an O vacancy with added S near the interface of amorphous Al2O3 on amorphous InGaZnO4, 6.4 Å into the amorphous InGaZnO4 from interface 1; HISS (remark: one site in one model; its depth differs with its charge; the same calculation in HSE06 missed its lab check); (+3/+2) charge transition level above the VBM of amorphous InGaZnO4: 1.04 eV